Computed values

Ba-Sr-Au compound BaSr$_{2}$Au$_{2}$ (No. 148), (11$\bar{2}$0) surface plane
functional: r2SCAN
remark: perhaps lowered by a distortion
surface energy per unit area: 0.45 J/m2

Cs2Sb4S7 (C2/c)
functional: HSE06
calculated E$_{g}$ (direct): 2.46 eV

K-Ba-Ga compound KBaGa (No. 63)
functional: r2SCAN
G-modulus: 5 GPa
Young's modulus: 13 GPa

Y-Pt-Sn compound YPt$_{2}$Sn (No. 194)
functional: r2SCAN, for the best-conducting or the mean polarisation
remark: above a zero of ε1 at 2.26 eV that is too damped to count
lowest plasmon energy ħω_p (highest-conductivity or averaged polarization): 13.29 eV

rock-salt PbTe (Fm-3m)
functional: r2SCAN+rVV10
G-modulus: 28 GPa
Young's modulus: 69 GPa
experiment: shear modulus = 21.1 GPa (300 K, ultrasonic pulse-echo), Young's modulus = 56 GPa (cubic, polycrystal, 293 K)

RbMoBr$_{3}$Cl$_{3}$ (No. 8)
functional: an independent-particle absorption spectrum (r2SCAN+U+rVV10)
theoretical maximum solar cell efficiency for a film 30 nm thick: 9.8 %

Gd2Co3Ga9 (Cmcm)
functional: r2SCAN
remark: the magnetic order is undecided
magnetization M: 0.00 μB per atom

Rb$_{2}$C$_{2}$O$_{4}$ (No. 55)
functional: r2SCAN
K$_{0}$: 32 GPa

scandium phosphide (Sc$_{3}$P$_{2}$) (No. 62)
functional: r2SCAN
magnetization M: 0.00 μB per atom

CaBi2Te4 (R-3m)
functional: HSE06
calculated band gap: 1.24 eV

silver tin selenide (AgSn$_{2}$Se$_{3}$) (No. 71)
functional: r2SCAN+rVV10
E$_{form}$: -0.37 eV atom⁻¹

Fe-Co-Al compound Fe$_{5}$Co$_{6}$Al (No. 164)
functional: r2SCAN
K$_{0}$: 200 GPa